| compound | functional | remark | bulk static ε$_{zz}$ of the film material (z along the film normal) | bulk high-frequency dielectric constant of the film material along the film normal |
|---|---|---|---|---|
| monoclinic HfZrO$_{4}$ (001) on cubic Fe (110) | r²SCAN+rVV10 | this method missed its lab check | 19.9 | 4.82 |